Simulation summary

According to r²SCAN+D3(BJ)-ATM, Ta2Ti3N5 in P-6m2, #187 (using the Ta2W3N5 cell parameters) has an average DOS within approximately ±0.2 eV of the Fermi level of 0.275 states/eV per atom, a spin polarisation in the vicinity of the Fermi level of -72.13 % and a max. atomic spin moment ms of 0.598 Bohr magnetons.